CdPbY(10-10) (space group P-62m, No. 189) by r²SCAN → E_vac − EF 3.36 eV
HfZn3(0001) (space group P63/mmc, No. 194) by r2SCAN+rVV10 → E_vac − EF 4.02 eV